When an In atom (neighbours O at 2.13, 2.13, 2.16, 2.21, 2.21 and 2.42 Å; nearest metal In at 3.16 Å; 4.59 Å from the defect) at an O vacancy (charge +1; the missing O was bonded to 1 In, 1 Ga and 1 Zn; nearest metals Zn at 1.8 Å, In at 1.9 Å, Ga at 2.4 Å, Zn at 3.0 Å and In at 3.3 Å) in amorphous oxide with a metal composition of In:Ga:Zn = 2:1:2 is calculated with r²SCAN (remark: a learned potential made the glass; this form is never the stable one in HSE06), the net s spin on the atom (in its PAW sphere) is 0.002 electrons, the net p spin on the atom (in its PAW sphere) is 0.001 electrons and the net d spin on the atom (in its PAW sphere) is 0.001 electrons.
When an O atom (neighbours Ga at 1.87 Å (which has 5 O), Zn at 1.97 Å (3 O), Zn at 2.04 Å (4 O), In at 2.40 Å (6 O); 2.4 Å from the defect) at an O vacancy (charge 0; the missing O was bonded to 1 Ga and 3 Zn; nearest metals Zn at 1.5 Å, Zn at 1.6 Å, Zn at 1.6 Å, Ga at 2.7 Å and In at 3.5 Å) in amorphous oxide with a metal composition of In:Ga:Zn = 1:2:1 (1 eV broadening, energy scale calibrated to ZnO's measured peak) is calculated with r2SCAN with half a core hole (remark: such values missed their lab check; a learned potential made the glass), the onset of the O K-edge absorption (where the cross-section reaches 0.25 Mb) is 532.24 eV, the centroid of the O K-edge absorption (over 528 to 548 eV) is 539.00 eV, the peak energy of the O K-edge absorption (1st of 3 peaks) is 535.0 eV, the peak energy of the O K-edge absorption (2nd of 3 peaks) is 539.0 eV and the peak energy of the O K-edge absorption (3rd of 3 peaks) is 542.6 eV.